Calculated properties

BaMgAg2V2O8 (space group P-3)
functional: HSE06+BSE
binding energy of the lowest zero-momentum exciton: 0.991 eV
lowest bright exciton energy: 3.761 eV
n_BSE(589 nm): 2.167

CsHF (space group C2/m)
functional: HSE06+BSE
binding energy of the lowest zero-momentum exciton: 1.329 eV
lowest bright exciton energy: 6.001 eV
n_BSE(589 nm): 1.567

aluminum niobium oxide AlNbO4 (space group F-43m)
functional: G0W0+BSE
binding energy of the lowest zero-momentum exciton: 2.892 eV
lowest bright exciton energy: 5.409 eV
n_BSE(589 nm): 1.574

lithium lead fluoride Li2PbF6 (space group P-31m)
functional: HSE06+BSE
binding energy of the lowest zero-momentum exciton: 2.149 eV
lowest bright exciton energy: 3.468 eV
n_BSE(589 nm): 1.682